Formula  Case  Functional  Remark  Result
bare W(110) slab  reaction MoF6 → MoF6* (between the inhibitors) at a full inhibitor layer of ethanol (bound by EtOH → C2H5O* + ½ H2; 6.7 per nm²), 1.48 nm² surface unit cell  optB88-vdW//r2SCAN+rVV10  not checked against measurements  ΔE, separated reactants → adsorbed products -1.73 eV
bare Co(0001) slab  reaction [C2H5O]* + MoCl5 → Cl* + [C2H5O]MoCl4* at a full inhibitor layer of ethanol (bound by EtOH → C2H5O* + ½ H2; 5.4 per nm²), 1.47 nm² surface unit cell  r2SCAN+rVV10  -  Bader charge of the reacting Co atom at the transition state 0.15 e; Bader charge of the reacting O atom at the transition state -1.17 e; Bader charge of the reacting Mo atom at the transition state 1.27 e; Bader charge of the reacting Cl atom at the transition state -0.57 e
amorphous SiO2 with 4.1 OH per nm², carrying the product of O-H* + Mo(MeCp)(CO)2(NO) → O-Mo(CO)2(NO)* + MeCpH  reaction Mo(CO)2(NO)* + H2 → MoH(CO)2(NO)* + H* (with that H on an atom that held the fragment), 1.45 nm² surface unit cell  r2SCAN+rVV10  one patch of a glass that a learned potential made; the slab has a lower form  d(H–O) of the new bond in the product 0.97 angstrom; d(Mo–H) of the new bond in the product 1.80 angstrom
GaN(0001) with three OH and one H₂O per four surface Ga atoms  RuO4 adsorbed, 1.05 nm² supercell, gas pressure 10 Pa  transition-state theory on HSE06-D3(BJ)//r2SCAN+rVV10  not checked against measurements; the polar slab has an unscreened field; the slab has a lower form  log10 θ_mol,eq (fractional, non-reactive) at 250 °C -7.9
Si(100)-(2×1), with one NH2 and one H on each dimer, and every NH2 on the same side of the row  reaction Ru(tmm)(CO)3 → Ru(tmm)(CO)2* + CO (Ru(tmm)(CO)3 = tricarbonyl(trimethylenemethane)ruthenium) at a full inhibitor layer of butanethiol (bound by BuSH + NH2* → C4H9S* + NH3; 3.4 per nm²), less one molecule per cell,, 1.18 nm² cell, gas at 10 Pa  transition-state theory on r2SCAN+rVV10  not checked against measurements; an unconfirmed saddle; the separated products may be too high; with estimated vibrations  log10(r_net / s⁻¹) per site at 150 °C, competing reactions neglected -16.6; log10(r_net / s⁻¹) per site at 250 °C, competing reactions neglected -13.4; log10(r_net / s⁻¹) per site at 350 °C, competing reactions neglected -11.2
a-HfO₂ with an OH site density of 6.7 sites/nm²  Si2H6 adsorbed, 1.19 nm² supercell, gas pressure 10 Pa  transition-state theory on HSE06-D3(BJ)//r2SCAN+rVV10  not checked against measurements; one patch of a glass that a learned potential made  log10 θ_mol,eq (fractional, non-reactive) at 250 °C -4.2
hydroxylated hexagonal La2O3(0001), with 10.0 OH per nm²  reaction Hf(NMe2)4 → Hf(NMe2)3* + NMe2* (Hf(NMe2)4 = tetrakis(dimethylamido)hafnium), 1.20 nm² cell  optB88-vdW//r2SCAN+rVV10  r2SCAN+rVV10 missed its lab check on barriers; a lower path may exist; includes a rearrangement of the surface; the slab has a lower form; the surface has many forms, and lower ones may exist  surface reaction barrier starting from the adsorbed state 1.17 eV
bare Ru(0001)  (cyclopentadienyl)tris(dimethylamido)hafnium adsorbed on a full inhibitor layer of butyl(dimethylamino)dimethylsilane (bound by SiMe2(nBu)(NMe2) → SiC8H20N* + ½ H2; 1.9 per nm²), 1.57 nm² cell  optB88-vdW//r2SCAN+rVV10  not checked against measurements  molecular E_ads, negative for exothermic adsorption -1.03 eV
bare TiN(100) surface  reaction [C8H17S]* + Ru(tmm)(CO)3 → [C8H17S]Ru(tmm)(CO)2* + CO (Ru(tmm)(CO)3 = tricarbonyl(trimethylenemethane)ruthenium) at a full inhibitor layer of 1-octanethiol (bound by OctSH → C8H17S* + ½ H2; 5.6 per nm²), less one molecule per cell,, 1.78 nm² supercell, gas pressure 10 Pa  transition-state theory on rev-vdW-DF2//r2SCAN+rVV10  not checked against measurements; from a constrained structure, not a true saddle; the reference layer relaxed to a lower form; with estimated vibrations  log10 of the probability of reaction per gas-surface collision at 250 °C -36.4
hydroxyl-covered wurtzite ZnO(0001) (bridging OH coverage 5.6 nm⁻²)  reaction C6H6N* + H* → aniline at a full inhibitor layer of aniline (bound by aniline + OH* → C6H6N* + H2O; 4.9 per nm²), 1.44 nm² surface unit cell  HSE06-D3(BJ)//r2SCAN+rVV10  r2SCAN+rVV10 missed its lab check on layers' densities and losses; the polar slab has an unscreened field  largest E_a from a path minimum 2.10 eV; E_des of the gaseous product 0.92 eV
wurtzite CoO(0001) with 5.7 bridging OH per nm² (a model of cobalt's native oxide)  reaction HfCl4 → HfCl3* + Cl* at a full inhibitor layer of (dimethylamino)trimethylsilane (bound by SiMe3(NMe2) + H* → SiC3H9* + C2H7N; 2.8 per nm²), 1.40 nm² cell  rev-vdW-DF2//r2SCAN+rVV10  not checked against measurements; this method nearly closes the oxide's gap  apparent activation energy relative to the separated reactants 1.34 eV; surface reaction barrier starting from the adsorbed state 1.63 eV; E_TS(inhibited) − E_TS(uninhibited), each at its best site 3.68 eV
bare Cu(111) slab  reaction HfI4 → HfI3* + I* at a full inhibitor layer of butylphosphonic acid (bound by BuPO3H2 → PC4H10O3* + ½ H2; 5.4 per nm²), less one molecule per cell,, 1.48 nm² surface unit cell  r2SCAN+rVV10  not checked against measurements; a lower path may exist; from a constrained structure, not a true saddle; the inhibitors move aside, over an unknown barrier; the reference layer relaxed to a lower form; the top may be a constrained point on the way into the layer  apparent activation energy relative to the separated reactants 1.69 eV; E_TS(inhibited) − E_TS(uninhibited), each at its best site 4.31 eV